First-principles data

compound, symmetry, method, net magnetization [μ_B/atom]
TaNbO2NF3, Pnma, r²SCAN+rVV10, 0.00
Ti4Pd20AgAu11In4, P2/m, DFT-r2SCAN, 0.00
NaY4GaS4, No. 87, DFT-PBEsol, 0.00
RuTaO5, No. 9, DFT-HSE06, 0.00
GaAlP2, I-42d, DFT-r2SCAN, 0.00
NaLiS, P4/nmm, DFT-r2SCAN, 0.00
Sr2HfSi8O20, No. 97, PBE0, 0.00
Rh2Au2Zn3, I4/mmm, DFT-r2SCAN, 0.00
W2NiRu, No. 59, DFT-r2SCAN, 0.00
Cs6LiGa4NbS12, No. 5, DFT-r2SCAN, 0.00
Ga8Ti7OsO28, No. 1, DFT-HSE06, 0.00
Ta4CN3, No. 43, DFT-r2SCAN, 0.00
BaCuGe, No. 62, DFT-r2SCAN, 0.00
Y4GaThS4, No. 87, DFT-PBEsol, 0.00
Ba2FeS4, No. 11, r²SCAN+rVV10, 0.00
iron(II) oxide, No. 139, r²SCAN+U+rVV10, 0.00